Computed values

[LAK on r2SCAN geometries] amorphous indium zinc oxide with an atomic In:Zn ratio of 5:1, O atom (neighbours In at 2.08 Å (which has 5 O), Zn at 2.11 Å (4 O), In at 2.20 Å (5 O), In at 2.36 Å (6 O); 2.85 Å from the defect) at an O vacancy (charge 0; the missing O was bonded to 2 In and 1 Zn; nearest metals Zn at 1.7 Å, In at 2.1 Å, In at 2.5 Å, Zn at 2.7 Å and In at 3.0 Å) (remark: such values missed their lab check; a learned potential made the glass; it may ionize in a larger cell): quadrupole coupling C_Q of ¹⁷O = 3.36 MHz, field-gradient asymmetry η = 0.65
[DFT-PBEsol] α-cristobalite SiO₂(101) surface with 4.9 single silanol groups per nm², band of the Si-O stretch of O bonded to Hf and Si (mixed with the Hf-O stretch of O bonded to Hf and Si; one mode per cell) at the reacting site after the step O-HfBr3* + H2O → O-HfBr2(OH)* + HBr (earlier: HfBr4 binds at O-H and loses Br as HBr), 1.6 nm² cell (remark: the product may have lower forms): mean length of the stretching bonds = 1.619 Å
[DD-RSH-CAM] ordered Hf₀.₅Zr₀.₅O₂ [No. 4], substitutional Re impurity at the Hf site, an ordered alloy: emission width at 300 K (electron capture at charge +1) = 0.85 eV
[DFT (r2SCAN)] zircon (ZrSiO₄), substitutional P impurity at the Si site complexed with a substitutional La impurity at the Zr site, charge 0 (remark: such values missed their lab check, which had only other elements): initial-state Zr 3d binding-energy shift from the perfect crystal (one atom 4.5 Å from the defect's centre) = 0.15 eV
[DFT-PBEsol] bcc columbium, substitutional Hf (remark: a doubtful electronic state; this method missed its lab check): isotropic principal value of the elastic dipole (positive if it expands the crystal) = 3.9 eV
[r2SCAN+rVV10 with HSE06 band edges] rhombohedral dibismuth triselenide, substitutional Si impurity at the Se site, on the 6c site with 3 Bi neighbours at a mean 2.85 Å (remark: a further charge may be stable; a charge may not be stable; this method missed its lab check): lowest stable charge = -2 e
[harmonic transition-state theory on rev-vdW-DF2] reaction Ru(EtCp)(dmpd)* → Ru(cyclo[C(CH2CH3)CCHCHCH])(dmpd)* + H* on Ru(10-15), dmpd: 2,4-dimethylpentadienyl (remark: this method missed its lab check on barriers; the barrier may be far too high, as the path may not begin at the reactant's lowest pose; no saddle, as the path falls straight to the products): log10 of the forward rate constant in s⁻¹ (200 °C) = 9.9, log10 of the forward rate constant in s⁻¹ (300 °C) = 10.4, log10 of the forward rate constant in s⁻¹ (400 °C) = 10.7
[RPBE] diffusion of the interstitial B along the coincidence interface of Al3Sc(111) with Ta-terminated WC-type TaN(0001), matched at 1:4 surface cells, rotated by 0°, TaN strained by -1.6% and -1.6% (remark: the same calculation in r2SCAN missed its lab check; an idealized interface): segregation energy from the same defect in bulk Al3Sc (negative if bound) = -0.76 eV
[HISS] Ge_2O≡Ge dangling bond near the Ge(001)/HfO₂ interface, 0.4 Å into the Ge from interface 2, the lower (001) face of Ge against HfO2, total charge -1, reaction: Ge-H + H in a bond of the channel → bare Ge + H2 (remark: one path at one site in one model; the bonds that change differ from those named; may include a change elsewhere in the stack; the reactants have a lower arrangement; the products have a lower arrangement; not checked against measurements): reaction energy (final less initial state) = -0.61 eV
[PBEsol ΔSCF on r2SCAN+rVV10 geometries] hydroxylated anatase TiO2(001), with 4.7 terminal OH per nm², surface Ti atom (bonded to 5 O, and to O of the adsorbate; 1.6 Å below the adsorbate-free surface's top heavy atom; Ti-O 1.85 to 2.04 Å, Ti-adsorbate O 2.01 Å) beside the adsorbed product of the step OH* + MeSO3H → O3SMe* + H2O, coverage 0.78 per nm² (remark: its lab check passed, but had no case like this; the real surface's full reconstruction is left out; its calibration, in a metal, may not carry over; the product may have lower forms; less sure for a transition metal in a compound): core-level Ti 2p3/2 binding energy (from the vacuum level of the adsorbate-free surface, calibrated to one measured line) = 463.16 eV
[RPBE-D3//r2SCAN+rVV10] pyridine adsorbed on bare 4H-SiC(11-20), coverage 0.93 per nm², intact (remark: the same calculation in r2SCAN+rVV10 missed its lab check): adsorption energy (negative if bound) = -3.21 eV
[optB86b-vdW on r2SCAN geometries] ruthenium monosilicide [No. 221], diffusion of interstitial Mo (remark: not checked against measurements; a lower path may be missing): migration barrier (in all three dimensions) = 1.15 eV, solution energy at the highest saddle (against bulk Mo) = 8.45 eV, migration barrier as a true interstitial, never resting on a host atom's site = 0.40 eV
[DFT-PBEsol] Si₀.₅Ge₀.₅(100) with OH at each dimer's Si site and H at its Ge site, arranged on alternate sides of the dimer row, band of the antisymmetric Mo-O stretch of O bonded to Mo (one mode per cell) at the reacting site after the step O-H* + MoO2Cl2 → O-MoO2Cl* + HCl, 1.2 nm² cell (remark: one random arrangement of the alloy; the product may have lower forms): mean length of the stretching bonds = 1.703 Å
[DFT (LDA)] polar orthorhombic Pca21 phase of HfO₂ with sulfur on 3.12% of the anion sites, stress-free, Hf32O62S2 cell (remark: not checked against measurements): lattice constant a = 5.214 Å, lattice constant b = 5.013 Å, lattice constant c = 5.007 Å
[PBEsol on HSE06 geometries] C-type yttrium sesquioxide, substitutional Ti impurity at the Y site, charge 0, spin 1/2, on the Y site with 6 O at a mean 2.28 Å, about S6 symmetry: net spin on all the O atoms = 0.12 electrons, net spin on all the Ti atoms = 0.85 electrons, net spin on all the Y atoms = 0.03 electrons
[TASK] defect complex of N_O and F near the interface of amorphous Al₂O₃ on amorphous InGaZnO₄, 0.2 Å into the amorphous InGaZnO4 from interface 1 (remark: one site in one model; a metastable level in HSE06; includes a wider rearrangement of the stack; its depth differs with its charge; the same calculation in HSE06 missed its lab check): transition level above valence band of amorphous InGaZnO4 (+2/+1) = 1.11 eV
[r2SCAN on HSE06 geometries] monoclinic hafnium(IV) oxide [No. 14], substitutional Y impurity at the Hf site complexed with a substitutional Lu impurity at the Hf site, charge -1, spin 1/2, about C1 symmetry, nucleus: O with 3 Hf at 2.05 to 2.16 Å, 2.65 Å from the atom with the most spin (remark: this charge is never the stable one): quadrupole coupling eQVzz/h of ¹⁷O = -1.81 MHz, net spin on the atom (in its Voronoi cell) = 0.108 electrons
[PBEsol on r2SCAN+rVV10 geometries] orthorhombic (Pca2_1) Hf₀.₅Zr₀.₅O₂(111) ferroelectric capacitor with Ru(0001) electrodes at zero bias, 6 cation planes thick, ordered alloy, hcp Ru strained to fit the film, abrupt single-domain model, polarization counted from cubic fluorite, with Ta in place of the metal of the electrode's first plane at its top interface, polarized toward the top interface (remark: the same calculation in HSE06 missed its lab check; the film became distorted at an interface): electron barrier (interface that the polarization points away from) = 1.50 eV, electron barrier (interface that the polarization points toward) = 1.01 eV, hole barrier (interface that the polarization points away from) = 2.52 eV, hole barrier (interface that the polarization points toward) = 3.00 eV
[DFT (r2SCAN)] diamond (space group Fd-3m) doped with 3.12 at.% substitutional boron on carbon sites (5.5×10²¹ atoms/cm³), periodic array of neutral dopants, at the undoped r2SCAN lattice (remark: not checked against measurements): change from spin-orbit coupling in the Fermi level's depth in the band (undoped host with as many holes in rigid bands) = 0.004 eV
[optB88-vdW on rev-vdW-DF2 geometries] clean AlN(101̄0) surface, ordered monolayer of the amine C6H7N (R-NH2 → RNH2*, R = phenyl) (remark: not checked against measurements; a small difference, which magnifies errors; at one density or more, protons moved, so the layer isn't quite the equation's product): reaction energy per added molecule (on going from 2.59 to 3.24 per nm², negative if favourable) = -3.5 eV, reaction energy per added molecule (on going from 3.24 to 4.32 per nm², negative if favourable) = -2.2 eV
[rev-vdW-DF2] SiH₄* dissociation into SiH₃* and H* on Si-terminated NbSi₂(101̄2) with 16.9 preadsorbed Nb atoms per nm², 1.53 nm² cell (remark: not checked against measurements; the surface itself rearranges; the layer rearranges into a lower form than its reference; an adsorbed state may be short-lived; it may split as it lands; the layer is metastable): reaction energy (each species adsorbed separately) = -0.75 eV
[hybrid DFT (HSE06)] ZB indium monophosphide, substitutional Nb impurity at the In site, net spin 1 μB at charge +1 and 2 μB at charge 0: transition level above valence band (+1/0) = 0.62 eV, transition level below conduction band (+1/0) = 0.73 eV
[PBEsol on r2SCAN geometries] niobium(III) nitride [No. 187], Re interstitial (remark: not checked against measurements): solution energy (against bulk Re) = 12.38 eV
[hybrid DFT (HSE06)] hexagonal gallium mononitride, substitutional Zn impurity at the Ga site complexed with a substitutional Mg impurity at the Ga site, charge -1, spin 1/2, about C1 symmetry, nucleus: Mg with 4 N at 2.01 to 2.10 Å, part of the defect, 2.1 Å from the atom with the most spin: quadrupole coupling eQVzz/h of ²⁵Mg = 8.75 MHz, field-gradient asymmetry η = 0.37, net spin on the atom (in its Voronoi cell) = 0.015 electrons, net s spin on the atom (in its PAW sphere) = -0.001 electrons, net p spin on the atom (in its PAW sphere) = 0.004 electrons, net d spin on the atom (in its PAW sphere) = 0.004 electrons